DFT results

Compound	Symmetry	Case	Method	Remark	Result
Cs2Te (dicesium telluride)	P-3m1	-	HSE06+D3	-	volume 48 Å³ per atom
VCrMn2Fe2Ge2	R3m	-	revTPSS	-	density 8.68 g/cm³; states at Fermi level 0.64 per eV per atom
Ba6O	R-3	-	r2SCAN+rVV10	-	volume 49 Å³ per atom
Pd2Fe3	P4/mmm	-	G₀W₀@PBEsol	-	lifetime of electrons at 2 eV by G0W0 from PBEsol 3.0 fs; inelastic mean free path of electrons at 2 eV by G0W0 from PBEsol 1.1 nm; inelastic mean free path of electrons at 5 eV by G0W0 from PBEsol 1.2 nm; lifetime of holes at 2 eV by G0W0 from PBEsol 3.0 fs; inelastic mean free path of holes at 2 eV by G0W0 from PBEsol 0.6 nm; ratio of majority to minority electrons' paths at 2 eV by G0W0 from PBEsol 24.8
Ca5(PO4)3F (pentacalcium fluoride triphosphate)	P63/m	-	HSE06	-	theoretical band gap 7.5 eV
ZnCoRhO4	Imma	-	HSE06	-	theoretical least direct gap 2.55 eV
Ag3YTe3	P-31m	-	r2SCAN+rVV10	-	energy of formation -0.6 eV per atom
Na3N	Pnma	-	r2SCAN, quasi-harmonic to first order	-	mean linear thermal expansion at 300 K by r2SCAN 41.7 10⁻⁶/K; mean Grüneisen parameter at 300 K by r2SCAN 1.09; thermal pressure coefficient at 300 K by r2SCAN 2.32 MPa/K
Mo3KTe3	P63/m	-	r2SCAN	-	bulk modulus 30 GPa
LiNa2K3AsP17	P1	temperature: 300	r2SCAN	-	lattice thermal conductivity along c at 300 K by the Boltzmann equation in r2SCAN 0.32 W/(m K)
Y3N2Cl	P63/mmc	-	r2SCAN, from the Fermi surface	-	mean plasma frequency 2.92 eV
InAgY2Te4(0001)	R3m	-	r2SCAN+rVV10	may be polar	surface energy 0.5 J/m²
MgCu2O4	Fd-3m	-	r2SCAN+U	-	energy of formation -1.3 eV per atom
alpha-aluminum(III) oxide	-	-	G₀W₀@r2SCAN, with spin-orbit coupling where it matters, at 300 K	-	density-of-states mass of the holes by G0W0 4.32 mₑ
In2Zn4As3I5	Amm2	-	HSE06	-	theoretical band gap 2.0 eV
Nb6V3O11	P-3m1	-	r2SCAN+U with the gap of HSE06, with independent particles	-	film's extinction coefficient k at 365 nm 1.82; film's refractive index n at 365 nm 3.14
ReB2-type tungsten diboride	-	-	G₀W₀@r2SCAN	-	lifetime of electrons at 2 eV by G0W0 13.5 fs; inelastic mean free path of electrons at 2 eV by G0W0 10.9 nm; inelastic mean free path of electrons at 5 eV by G0W0 1.9 nm; lifetime of holes at 2 eV by G0W0 11.8 fs; inelastic mean free path of holes at 2 eV by G0W0 5.6 nm
ZrTe2S	P21/m	-	r2SCAN+D4	-	width of the clear window above the lowest plasmon 0.00 eV; transmittance of daylight through a film 10 nm thick 25 %; width of the hyperbolic range of photon energy 0.14 eV; chroma C* 6; lightness L* 73; redness a* -5
Be2PoTe	P-4m2	-	r2SCAN+rVV10	-	density 6.23 g/cm³; energy above competing phases 5 meV/atom; cohesive energy 3.46 eV/atom
SnBeCs2Te4(012)	Fddd	-	r2SCAN+rVV10	-	surface energy 0.2 J/m²
Ni2CoFe(113)	P42/mmc	-	r2SCAN	-	work function 4.7 eV
Rh3Mg2Sb(21-31)	R-3m	-	PBEsol	-	surface energy 1.4 J/m²
Sn4AlNaGe	P1	temperature: 300	r2SCAN+rVV10	-	lattice thermal conductivity along c at 300 K by the Boltzmann equation in r2SCAN 2.30 W/(m K)
SnIrHf	P-62c	-	r2SCAN, with independent particles	-	film's extinction coefficient k at 193 nm 2.36; film's refractive index n at 193 nm 1.76; thickness for an optical density of 3 at 193 nm 45 nm